Calculated properties

crystal & space group & method & magnetization M [μB per atom] \\
\hline
Pb3Te2Se & P-3m1 & r2SCAN+rVV10 & 0.00 \\